{"compound": "orthorhombic WMoIrPt", "space_group": "Pmm2", "system": "+1% uniaxial strain along [001]", "method": "revPBE", "density of states within about 0.2 eV of the Fermi level [states/eV per atom]": 0.510, "mean Fermi velocity [10⁵ m/s]": 5.311}
{"compound": "orthorhombic ScBN₂", "space_group": "Cmm2", "system": "on the lattice of AlBN2", "method": "DFT (LDA)", "density of states within about 0.2 eV of the Fermi level [states/eV per atom]": 0.205, "mean Fermi velocity [10⁵ m/s]": 5.126}
{"compound": "ZrSnSe₂Te₂", "system": "sheet, +2.4% uniaxial strain along a shortest lattice vector", "method": "DFT (PBEsol)", "remark": "doubtful", "density of states within about 0.2 eV of the Fermi level [states/eV per atom]": 0.320, "energy relative to the unstrained cell [meV/atom]": 3.769}
{"compound": "trigonal GaBNP", "space_group": "P3m1", "system": "at 4 GPa", "method": "r2SCAN+rVV10", "density of states within about 0.2 eV of the Fermi level [states/eV per atom]": 0.141}
{"compound": "tetragonal Hf₄CN₂", "space_group": "I4/mmm", "method": "DFT (LDA)", "density of states within about 0.2 eV of the Fermi level [states/eV per atom]": 0.466}
{"compound": "cubic ZrN (zirconium(III) nitride)", "space_group": "Fm3̄m", "system": "at 10 GPa", "method": "DFT (LDA)", "density of states within about 0.2 eV of the Fermi level [states/eV per atom]": 0.309, "mean Fermi velocity [10⁵ m/s]": 10.84}
{"compound": "hexagonal In₂SbI", "space_group": "P6̄m2", "method": "DFT (LDA)", "density of states within about 0.2 eV of the Fermi level [states/eV per atom]": 0.391}
{"compound": "HfTaTi2Si4", "space_group": "Pmmm", "method": "DFT (PBEsol)", "density of states within about 0.2 eV of the Fermi level [states/eV per atom]": 0.571}
{"compound": "NbSe₂ (niobium(IV) selenide)", "system": "sheet, +2.4% biaxial strain in its plane", "method": "RPBE", "density of states within about 0.2 eV of the Fermi level [states/eV per atom]": 1.000, "energy relative to the unstrained cell [meV/atom]": 13.97, "mean in-plane stress, positive in tension [N/m]": 2.455}
{"compound": "TaTi4C5", "space_group": "R-3m", "method": "DFT (PBEsol)", "density of states within about 0.2 eV of the Fermi level [states/eV per atom]": 0.226}
{"compound": "SnReS4", "space_group": "P-6m2", "method": "DFT (r2SCAN)", "density of states within about 0.2 eV of the Fermi level [states/eV per atom]": 0.345}
{"compound": "trigonal TiHfCN", "space_group": "P3m1", "method": "DFT (PBE)", "density of states within about 0.2 eV of the Fermi level [states/eV per atom]": 0.579, "mean Fermi velocity [10⁵ m/s]": 3.108}
{"compound": "trigonal In₂AlN₂Sb", "space_group": "P3m1", "method": "LAK", "remark": "doubtful", "density of states within about 0.2 eV of the Fermi level [states/eV per atom]": 0.205}
{"compound": "orthorhombic Au₂Ga₂SeTe₃", "space_group": "Pmm2", "system": "at 4.5 GPa", "method": "DFT (r2SCAN)", "density of states within about 0.2 eV of the Fermi level [states/eV per atom]": 0.375}
{"compound": "trigonal InBNSb", "space_group": "P3m1", "method": "revTPSS", "density of states within about 0.2 eV of the Fermi level [states/eV per atom]": 0.139}
{"compound": "VTaC2", "space_group": "P4/mmm", "method": "r2SCAN+rVV10", "density of states within about 0.2 eV of the Fermi level [states/eV per atom]": 0.479, "mean Fermi velocity [10⁵ m/s]": 5.449}